| formula | space group | system | theory | remark | result |
|---|---|---|---|---|---|
| c-In2O3 | - | Al substituting for In (Al_In), on the In site with 6 O neighbours at a mean 2.19 Å, net spin 1 μB at charge +1 and 0 μB at charge 0, in a metastable form at charge 0 | DD-r²SCAN + one-dimensional multiphonon theory with HSE06 coupling | other routes probably dominate; such values missed their lab check badly, and real capture can be far faster | electron capture cross-section σn at 300 K via direct multiphonon emission, defect charge q = +1 before capture 6.2e-19 cm² |
| 2H-WS2 | P63/mmc | Al on W's site, in the growth that favours it most, with chemical potentials relative to the elements of -3.15 eV for Al and -2.74 eV for W | r²SCAN+rVV10 with HSE06 band edges | not checked against measurements | E_form at the VBM (q = -2) 4.75 eV; E_form at the VBM (q = -3) 6.32 eV |
| gas-phase reaction Si(SiH3)F3 → Si(SiH3)F2 + F | - | - | r²SCAN-D4//PBE0-D3(BJ) | - | bond dissociation energy at 298 K (as an enthalpy) 648.4 kJ/mol |
| freestanding (110)-oriented ZrO2 thin film 16 cation layers thick, cut from the ferroelectric orthorhombic Pca2_1 phase | - | polar axis c, bare | r²SCAN+rVV10 | not checked against measurements; the k-mesh can miss a band edge | electron affinity from the bulk CBM, averaged over both surfaces 1.72 eV |